Calculated properties

## Al$_3$LaH$_{12}$ (R$\bar{3}$m)
HSE06 results
calculated energy band gap: 4.78 eV

## Zn$_9$Co$_2$Sc$_3$ (Immm)
r²SCAN results
calculated energy band gap: 0.00 eV

## RbKZn2BiAs (P3m1)
r²SCAN+rVV10 results
calculated energy band gap: 0.00 eV

## Fe$_2$SrTlCl$_8$ (C2/m)
r²SCAN+U+rVV10 results
calculated energy band gap: 0.00 eV

## TiSrTlCl$_6$ (Cc)
r²SCAN+U+rVV10 results
calculated energy band gap: 1.67 eV

## Cu3ScO6 (Cmmm)
HSE06 results
calculated energy band gap: 1.81 eV

## RuTaAs (P$\bar{6}$m2)
HSE06 results
calculated energy band gap: 0.00 eV

## Tc$_2$Tl$_3$NaO$_8$ (C2/m)
r²SCAN results
calculated energy band gap: 0.00 eV

## C$_8$H$_{15}$N$_5$O$_8$ (P$\bar{1}$)
HSE06 results
calculated energy band gap: 4.79 eV

## Zn4FeSe5 (R3m)
HSE06 results
calculated energy band gap: 2.55 eV

## SnCe$_2$H$_2$ (I4/mmm)
HSE06 results
calculated energy band gap: 0.00 eV

## VSnTlCl$_6$ (P312)
HSE06 results
calculated energy band gap: 1.74 eV